Al₂Mn₅Ge (I4/mmm)
functional: r²SCAN
theoretical density: 6.06 g/cc
decomposition energy (negative if stable): 13 meV atom⁻¹
cohesion energy: 3.63 eV atom⁻¹
DOS at EF: 0.55 per eV per atom

MgZnSnO4 (Imma)
functional: r²SCAN
theoretical density: 5.54 g/cc
decomposition energy (negative if stable): 47 meV atom⁻¹
cohesion energy: 4.61 eV atom⁻¹